r2SCAN+D3(BJ)-ATM gives Li2CdBr4 (P-42m) a mean atomic volume of 28.2 A^3/atom.
GW (G0W0 from PBEsol) gives Rb₂SeBr₄ (I4/mmm) a calculated band gap of 4.03 eV.
TM gives SnPt₂Sc (P6₃/mmc) a calculated band gap of 0.00 eV.
PET-MAD-S 1.6 (machine-learned potential) gives NiRh₂YB (P4/mmm) (uniaxial strain ε = -1% along [100]) a strain energy of 1.032 meV/atom and an axial stress under uniaxial loading (tensile positive) of -2.438 GPa.
EAM (force field) predicts that Ni₅Mo (Cmmm) has a lowest q = 0 optical phonon frequency ν_opt (minus sign if imaginary) of 164.7 cm-1.
GGA-PBEsol gives Tl₂VF₄ (I4/mmm) (+1.6% (001) biaxial strain) a mean atomic volume of 16.9 A^3/atom.
LDA gives CdZnSb₄ (Pc) an effective mass of electrons of 0.10 m_0.
WC predicts that TiHfMg₂N₄ (P2/m) (uniaxially strained by +1.5% along [001], zero transverse strain) has a calculated min. direct gap of 0.597 eV.
HSE06 gives Al₂Zn₄Ba₂SiGe (Amm2) (uniaxial strain ε = -1.5% along [001]) a calculated band gap of 0.00 eV.
HSE06 gives CdMg6S7 (R3m) a calculated min. direct gap of 3.402 eV and a hole effective mass mh* harmonically averaged over directions of 0.658 m_0.
HSE06 gives Co₃Ir₅ (P4/mmm) a calculated band gap of 0.00 eV.
GGA-PBEsol predicts that In3AlP3As (Cm) (remark: without LO-TO splitting) has a top zone-centre optical mode of 409 cm-1.